formula & symmetry & system & theory & surface energy [J/m2] \\
\hline
BaMgZn2 & Pnma & (101) surface & r2SCAN & 0.51 \\